{"formula": "electron-induced loss of a singly charged chlorine cation from gas-phase TaHCl2 leaving neutral TaHCl and 2 free electrons", "xc": "PBE0-D3(BJ)//ωB97X-D3(BJ)", "remark": "not checked against measurements; a ground state's spin is unsure", "thermochemical threshold at 0 K [eV]": 18.21}
{"formula": "thermal ALD of Rh on Rh(111) from [RhCl(PF3)2]2, then AlH3(N(CH3)3)", "case": "doses: 10 Pa for 2 s then 100 Pa for 10 s, with 5 s purges", "xc": "a mean-field microkinetic model on RPBE//rev-vdW-DF2 (worse than guessing on published processes)", "remark": "this model missed its lab check; saturation is unsure, as dense layers rebuild the surface; unlimited, CVD-like growth from an endless supply of gas, off the film's composition; the co-reactant alone keeps depositing its own metal", "net growth per cycle (GPC) of Rh at 200 °C [atoms/nm²]": 76}
{"formula": "H-covered Si(001)-2×1, strained by +1.5% in its plane", "case": "reaction H* + H* → H2(g) (recombinative desorption) with one atom from each of two neighbouring top atoms that aren't dimerised (SiH-H and SiH-H), 2.44 nm² cell", "xc": "r2SCAN+rVV10", "d(H–H) at the TS (bond formed) [Å]": 0.77, "R(Si-H) in the transition-state geometry, shorter of the two bonds broken [Å]": 2.47, "TS bond length of the longer of the two Si–H bonds that are cleaved [Å]": 2.51, "lower bound on ν_imag at the transition state [cm⁻¹]": 446}
{"formula": "near-interfacial V_O defect with one N atom added, a-HfO2 on a-InGa3Zn2O8", "case": "d_int = 0.7 Å (in a-InGa3Zn2O8, from interface #1)", "xc": "HSE06 hybrid DFT", "remark": "one site in one model; one charge is only metastable; the glass itself may hold the carrier; includes a wider rearrangement of the stack; this method missed its lab check", "ε(+1/0) − E_VBM, a-InGa3Zn2O8 [eV]": 3.09}